First-principles data

According to DFT-PBEsol, Rh has a ⟨dNN⟩ of 2.672 Å, an a of 3.779 Å and an average distance between Rh and its 12 nearest neighbours of 2.672 Å. In the lab, Rh (Fm-3m) shows a = 3.803 Å (fcc, 298 K).